| Crystal | Space group | experimental value | Method | Result |
|---|---|---|---|---|
| BaTeO3 | P21/m | - | r2SCAN+rVV10 | density 5.67 g/cm³; energy above competing phases -23 meV/atom; cohesive energy 4.81 eV/atom |
| Mg4CuIn | I422 | - | r²SCAN | density 3.69 g/cm³; energy above competing phases 70 meV/atom; cohesive energy 2.23 eV/atom; states at Fermi level 0.39 per eV per atom |
| Dy2O2(CN2) | P-3m1, #164 | - | r²SCAN | density 6.80 g/cm³; energy above competing phases -71 meV/atom |
| vanadium dioxide(M) | - | density = 4.65 g/cm³, cohesive energy = 5.96 eV per atom (heats of formation) | r²SCAN | density 4.72 g/cm³; energy above competing phases 15 meV/atom; cohesive energy 6.07 eV/atom |
| palladium diarsenide | Pa-3, #205 | density = 7.935 g/cm³ (pyrite, 298 K) | r²SCAN | density 7.77 g/cm³; energy above competing phases -97 meV/atom; cohesive energy 3.63 eV/atom; states at Fermi level 0.15 per eV per atom |
| TbNi6Ge4 | P-6m2, #187 | - | r²SCAN | density 8.99 g/cm³; energy above competing phases 7 meV/atom; states at Fermi level 0.58 per eV per atom |
| CuAg8 | I4/mmm, #139 | - | r²SCAN | density 10.26 g/cm³; energy above competing phases 30 meV/atom; cohesive energy 2.95 eV/atom; states at Fermi level 0.25 per eV per atom |
| AgMg2GaSe4 | I-42m, #121 | - | r2SCAN+rVV10 | density 4.46 g/cm³; energy above competing phases 17 meV/atom; cohesive energy 3.56 eV/atom |
| Be2GeSiP4 | I-4, #82 | - | r²SCAN | density 2.95 g/cm³; energy above competing phases 1 meV/atom; cohesive energy 4.11 eV/atom |
| KGeON | Pca21 | - | r²SCAN | density 3.88 g/cm³; energy above competing phases -66 meV/atom; cohesive energy 4.26 eV/atom |
| BaRuSi | P4/nmm | - | r²SCAN | density 4.92 g/cm³; energy above competing phases -26 meV/atom; states at Fermi level 0.52 per eV per atom |
| TbMgPd | P-62m, #189 | - | r²SCAN | density 7.42 g/cm³; energy above competing phases -15 meV/atom; states at Fermi level 0.82 per eV per atom |